## C on Si's site near the interface of nitrided SiO2 on the polar faces of 4H-SiC, depth 1.9 Å in a-SiO2 from interface 2, C-face 4H-SiC(000-1)/nitrided SiO2, site bound to 4 O
DFT (r2SCAN) results
remark: one site in one model; the same calculation in HSE06 missed its lab check
transition level above valence band of 4H-SiC (+1/0): 0.15 eV